Computed values

Ti2C (dititanium carbide) (I4_1/amd), vanadium substitutional on Ti, 1 in every 16 substituted
functional: SevenNet-0 (machine-learned potential)
substitution energy: 0.58 eV

hafnium niobium phosphide HfNb2P (Cmcm), Ti substitutional on Hf (TiHf), 1 in every 6 substituted
functional: HSE06 hybrid DFT
substitution energy: 0.43 eV

Tl2HSBr (P2_1/m)
functional: r2SCAN meta-GGA
volume: 27.2 Å³ per atom

SrTe2 (I4/mcm), (100) surface, 6.9 Å film
functional: HSE06 hybrid DFT
calculated band gap: 2.06 eV